{"compound": "YRuIrB2", "space_group": "I-4m2", "system": "Ag substituting for Ru, substitution level 1/5", "method": "SG4", "density of states within about 0.4 eV of the Fermi level [states/eV per atom]": 0.332}
{"compound": "Au9Ag2Sn", "space_group": "P4/mmm", "system": "neutral Sn-on-Ag antisite, 24-atom cell", "method": "r²SCAN", "density of states within about 0.4 eV of the Fermi level [states/eV per atom]": 0.315}
{"compound": "Nb2PtSi2", "space_group": "P4/mbm", "system": "neutral Si on the Pt site, calculated in a cell of 30 atoms", "method": "GGA-PBEsol", "density of states within about 0.4 eV of the Fermi level [states/eV per atom]": 0.546}
{"compound": "La2Rh3Ge", "space_group": "R-3m", "system": "neutral Rh vacancy, 24-atom cell", "method": "r2SCAN+D3(BJ)", "density of states within about 0.4 eV of the Fermi level [states/eV per atom]": 0.541}